DFT results

1. tetragonal Pt₆GaSi (I4̄2m): DFT (r2SCAN) interband part of Im ε(ω) at a photon energy of 0.5 eV 34, interband part of Im ε(ω) at a photon energy of 0.75 eV 32, interband part of Im ε(ω) at a photon energy of 1 eV 33, interband part of Im ε(ω) at a photon energy of 1.25 eV 34, interband part of Im ε(ω) at a photon energy of 1.5 eV 35, interband part of Im ε(ω) at a photon energy of 2 eV 28